Calculated properties

1. NiAgCo2 (P4/mmm, No. 123): MACE-MPA-0 (machine-learned potential) average volume per atom 12.7 Å^3/atom
2. CaAs (P63/mmc), started as NiAs type: PET-MAD-S 1.6 (machine-learned potential) energy per atom referenced to the P-62m structure 320.4 meV per atom
3. Ni5Pt5Co2 (C2/m, No. 12): r2SCAN+rVV10 N(E) within ~0.4 eV of EF 0.960 states/eV per atom, spin polarisation in the vicinity of the Fermi level -61.94 %, largest local spin magnetic moment μ_spin 2.156 μ_B
4. Sn2NiCu4Ag (Pmm2, No. 25): DFT (PBEsol) N(E) within ~0.2 eV of EF 0.355 states/eV per atom